* Ba5PbGe2 (space group #140): r²SCAN energy of formation -0.70 eV per atom
* Lu2OSe2 (space group #62): r2SCAN+rVV10 energy of formation -2.73 eV per atom
* SiH3Br (space group Cmc21): r2SCAN+D4 energy of formation -0.24 eV per atom
* KCu(CO3)F (space group #26): r²SCAN energy of formation -1.71 eV per atom